First-principles data

MeOH adsorbed on hydroxylated monoclinic HfO2(-111), with 2.3 terminal OH, 2.3 bridging OH and 2.3 H2O per nm², coverage 0.76 per nm², intact | r²SCAN+rVV10 | d_min(O_ads-Hf_surf) 2.31 Å | largest adsorption-induced change in O-H bond length 0.017 Å | largest adsorption-induced change in C-O bond length 0.013 Å | largest adsorption-induced change in C-H bond length -0.005 Å